Task: estimate the AM05 result for SrCa2PbTe2Se2 in P2/m.
Answer: mixing energy relative to SrCa2PbTe4 and SrCa2PbSe4 in the P2/m structure 50.48 meV per atom